Simulation summary

zinc-blende SiC, scandium dopant on a silicon site, 3C polytype, charge 0, spin 1/2, about C3v symmetry, nucleus: C with 3 Si at 1.87 Å and 1 Sc at 2.17 Å, with the most spin by DD-PBE0 on HSE06 geometries → carbon-13 contact hyperfine coupling 49.3 MHz, dipolar ¹³C hyperfine coupling constant T (A∥ = a_iso + 2T) 50.9 MHz, Voronoi spin population of the atom 0.527 electrons
cubic diamond (C), beryllium-magnesium pair (Be_C–Mg_C), charge +1, spin 1/2, about Cs symmetry, nucleus: C with 4 C at 1.53 to 1.54 Å, 2.38 Å from the atom with the most spin, mean of 2 alike by r2SCAN on HSE06 geometries (remark: in a test radical the isotropic part was over 25% off the all-electron value) → carbon-13 contact hyperfine coupling 23.0 MHz, dipolar ¹³C hyperfine coupling constant T (A∥ = a_iso + 2T) 4.88 MHz